According to LDA + Kubo-Greenwood on PBEsol geometries, amorphous Ti48Al12C40 (melt-quenched, atoms at rest) (remark: the same calculation in r2SCAN missed its lab check on glasses; some light atoms bonded to each other; a learned potential made the glass) has an electrical resistivity in the T → 0 limit of 224 uOhm cm.
According to RPBE on r2SCAN+rVV10 geometries, a polar Pca2_1 Hf0.5Zr0.5O2(001) slab between the Ta faces of two TaN(111) electrodes shorted together (8 cation planes thick, ordered alloy, rock-salt TaN strained to fit the film, abrupt single-domain model, polarization counted from cubic fluorite, with 1/2 O added and 1/2 H added for each outermost cation at its top interface, polarized toward the top interface) (remark: not checked against measurements; an electrode reconstructed) has an out-of-plane electric field E_film (negative if opposed to the polarization P) of 1.8 MV/cm.
According to r2SCAN+rVV10 with HSE06 band edges, Nb on Sb's site in stibnite Sb2S3 [Pnma] (on the 4c site with 5 S neighbours at a mean 2.70 Å) (remark: a further charge may be stable) has a maximum stable charge state, q_max of 2 e.
At the r²SCAN level, Ru at the Mo(110)/N-terminated wurtzite AlN(000-1) coincidence interface (solute on the most open Mo site, one per 0.84 nm², 6:5 cell match, 19.5° rotation, AlN strain 1.4% and -0.6%) (remark: not checked against measurements; an idealized interface, with no sites tried inside the AlN) shows a ΔE_seg (bulk Mo substitutional reference, negative = exothermic segregation) of -0.12 eV.
At the ωB97M-V//ωB97X-D3(BJ) level, the gas-phase oxidative addition of N2H4 to Ir(Me-amd)(CO)2, giving Ir(Me-amd)(NH2)2(CO)2 (Me-amd: N,N'-dimethylacetamidinate) (remark: spin-contaminated) shows a ratio of the Eckart tunneling-corrected to the uncorrected rate constant for the highest TS at 100 °C of 1.6, a ratio of the Eckart tunneling-corrected to the uncorrected rate constant for the highest TS at 200 °C of 1.3, a ratio of the Eckart tunneling-corrected to the uncorrected rate constant for the highest TS at 300 °C of 1.2 and a ratio of the Eckart tunneling-corrected to the uncorrected rate constant for the highest TS at 400 °C of 1.1.
According to r2SCAN+rVV10, the etch step (*Si)(*SiH)SiI2 + HI(g) → (*Si)SiI3 + *SiH2 (HI breaking the Si-Si chain bond; once the site has reacted with 1 HI) on Si(110), with one H on each top Si atom (1.25 nm² cell) (remark: its k-points omit Γ, so the gap may be too wide) has a vacuum-referenced highest occupied eigenvalue of the slab prior to the step of -5.56 eV and a slab LUMO energy vs. vacuum before the reaction step of -3.80 eV.
At the RPBE-D3//r2SCAN+rVV10 level, Mo(CO)6 on the rutile SnO2 (110) surface, bare (not dissociated, surface concentration 0.78E14 cm-2) (remark: not checked against measurements; depends on the slab's thickness) shows an adsorption energy (negative if bound) of -0.60 eV.
At the G0W0@ωB97X-D3(BJ)//ωB97X-D3(BJ) level, gaseous ScCl2(NiPr2) (name: dichloro(diisopropylamido)scandium) (remark: not checked against measurements) shows a binding energy of occupied level 19 counted down from the HOMO, degenerate levels counted once of 23.4 eV, a binding energy of occupied level 20 counted down from the HOMO, degenerate levels counted once of 23.5 eV, a binding energy of occupied level 21 counted down from the HOMO, degenerate levels counted once of 25.7 eV, a binding energy of occupied level 22 counted down from the HOMO, degenerate levels counted once of 27.8 eV and a binding energy of occupied level 23 counted down from the HOMO, degenerate levels counted once of 39.2 eV.
According to r²SCAN, arsenic vacancy (V_As) in the vicinity of the Al2O3/In0.5Ga0.5As(110) interface (3.1 Å into the In0.5Ga0.5As from interface 1, the upper (110) face of In0.5Ga0.5As against Al2O3, site bonded to 2 Ga + 2 In) (remark: one site in one model; not converged with the cell's size; the same calculation in HSE06 missed its lab check) has an effective electron correlation energy, U_eff, of the defect in charge state +2 of -0.16 eV.
According to LAK on r2SCAN geometries, an O atom (bonded to 2 In and 2 Ga at 1.89 to 2.29 Å) (the lower in coupling of 2 such) in a-In-Ga-O (cation ratio In:Ga = 1:1) (non-defective cell, melt-quench realization 8) (remark: such values missed their lab check; a learned potential made the glass) has an electric quadrupole coupling constant C_Q of the O-17 nucleus of -2.36 MHz.
According to HSE, interstitial O near the interface of amorphous ZrO2 on amorphous Al2O3 (1.5 Å into the amorphous Al2O3 from interface 1, bonded to 1 Al + 3 Zr at charge +2, bonded to 3 Al + 1 Zr at charge -2) (remark: one site in one model) has a spin-only total magnetic moment of the supercell, charge state -2 of 0.00 Bohr magnetons, a length of the shortest bond formed by the O atom, with Al, charge state -2 of 1.840 Å and an IAO charge of the O atom, charge state -2 of -0.88 e.
At the DFT-LDA level, an anatase cell of 16 TiO2 units with lanthanum replacing 1 of the titanium atoms and 1 Li in the interstices (most stable configuration found, fully relaxed cell, P1 symmetry, ideal anatase axes with a ≤ b) (remark: not checked against measurements; the cell is polar, so this may be a frozen ferroelectric's response; includes local shifts around the defects) shows an ionic polarisation using formal charges of 3.3 μC/cm2.
At the RPBE level, N substituting for Rh in an off-center position in Rh2Si (rhodium silicide) [Pnma] (Rh site, Wyckoff 4c, nearest neighbor Si, dNN = 2.39 Å) (remark: not checked against measurements) shows a formation energy above that of the most favorable N site, at the Si-rich extreme where the formation energy of a native defect falls to zero of 0.46 eV and a ΔEf relative to the most stable N site (midpoint chemical potentials) of 0.46 eV.
At the DD-r2SCAN level, Be on Si's site next to S on C's site in 4H-SiC [P63mc] (in its lowest form at each charge) (remark: not checked against measurements) shows a relaxation volume ΔV_rel of the 0 charge state of 6.8 Å³, a biaxial strain coefficient of the formation energy, (001) plane, tensile strain positive, charge state q = 0 of -179 meV/%, a dE_f/dε for uniaxial stress ∥ [100] (ε > 0 in tension, q = 0, min. over orientations) of -77 meV/% and a highest slope of formation energy vs. tensile strain among defect orientations, uniaxial stress along [100], charge 0 of -69 meV/%.
At the optB88-vdW//rev-vdW-DF2 level, AlH(CH3) adsorbed on Al-terminated RuAl(100) precovered with 1.9 chd per nm² (1.61 nm² cell, chd: 1,3-cyclohexadiene) (remark: the same calculation in rev-vdW-DF2 missed its lab check on clean surfaces) shows a formation energy from bulk Al and gaseous CH4 of -0.07 eV.
At the r2SCAN on HSE06 geometries level, a substitutional S impurity at the Si site in zinc-blende SiGe [F-43m] (an ordered alloy, charge +1, spin 1/2, about Td symmetry, nucleus: Si with 4 Ge at 2.40 to 2.41 Å, 5.97 Å from the atom with the most spin, mean of 12 alike) (remark: the isotropic part lacks core polarization) shows a Fermi-contact hyperfine coupling a for silicon-29 of -13.6 MHz and a silicon-29 dipolar hyperfine coupling constant (A∥ − A_iso)/2 of -0.70 MHz.